Computed values

Formula  Theory  Remark  Result
ScN(001) (rock salt type) with an Au(111) overlayer  r2SCAN+rVV10 with HSE06 band edges  -  electron injection barrier 0.47 eV
Zr2Rh on InP(001)  r2SCAN with HSE06 band edges  this method failed its lab check  electron injection barrier 0.29 eV; hole injection barrier 1.04 eV
MgCu2 on 4H-SiC(000-1)  r2SCAN with HSE06 band edges  this method failed its lab check  electron injection barrier 1.97 eV; hole injection barrier 1.17 eV
Pt3Sn(111)–1L arsenene interface  r2SCAN+rVV10 with HSE06 band edges  this method failed a lab check: a barrier's change between two contacts, against spectra  electron injection barrier 0.743 eV; hole injection barrier 1.362 eV
AlN(0001)/ScGa3 interface  r2SCAN with HSE06 band edges  this method failed its lab check  electron injection barrier 2.29 eV; hole injection barrier 3.32 eV
graphite–1L MoSSe (S side down) interface  r2SCAN+rVV10 with HSE06 band edges  this method failed a lab check: a barrier's change between two contacts, against spectra  electron injection barrier 0.198 eV; hole injection barrier 1.749 eV
Sc on AlAs(001)  r2SCAN with HSE06 band edges  this method failed a lab check: a barrier's change between two contacts on one III–V crystal; this method failed a lab check: a barrier's change between two nitrides or other such compounds on Si or Ge  electron injection barrier 0.44 eV; hole injection barrier 1.55 eV
Sn(100)–1L GeSe interface  r2SCAN+rVV10 with HSE06 band edges  this method failed a lab check: a barrier's change between two contacts, against spectra  electron injection barrier 0.896 eV; hole injection barrier 0.974 eV
HfSi2 on Si(001), with segregated Al  r2SCAN with HSE06 band edges  this method failed its lab check  electron injection barrier 0.52 eV; hole injection barrier 0.60 eV
W5Si3 on Si(111), with segregated Cl  r2SCAN with HSE06 band edges  this method failed its lab check  electron injection barrier 0.31 eV; hole injection barrier 0.80 eV
InP(110)/W interface  r2SCAN with HSE06 band edges  this method failed a lab check: a barrier's change between two contacts on one III–V crystal; this method failed a lab check: a barrier's change between two nitrides or other such compounds on Si or Ge  electron injection barrier 0.36 eV; hole injection barrier 0.98 eV
AlGaAs2(110)/YIn3 interface  r2SCAN with HSE06 band edges  this method failed its lab check  electron injection barrier 0.88 eV; hole injection barrier 0.86 eV